Simulation summary

W$_3$Ti/a-HfSiO$_4$ was studied in r2SCAN (remark: a learned potential made the glass), where its vacuum work function of the separated metal slab equals 3.654 eV and its W$_{sep}$ (unrelaxed) equals 2.408 J/m2.
Within r2SCAN+rVV10, orthorhombic phosphorus(010) on a hexagonal molybdenum diselenide (0001) substrate is found to have a W$_{sep}$ of 0.38 J/m2, a shortest interatomic distance across the interface of 3.47 angstrom and an interfacial dipole of 0.08 eV.
Within r2SCAN+rVV10, hexagonal LaZn$_5$(11$\bar{2}$1) on a cubic lanthanum phosphide (100) substrate (remark: this method failed a lab check: work of separation) is found to have a W$_{sep}$ of 1.30 J/m2.
a tetragonal magnesium silicon arsenide (001)/cubic cadmium sulfide (100) junction, fit 2 was studied in r2SCAN+rVV10 with HSE06 band edges (remark: not checked against measurements), where its valence-band edge of the film above that of the substrate equals 0.91 eV and its conduction-band edge of the film above that of the substrate equals 0.56 eV.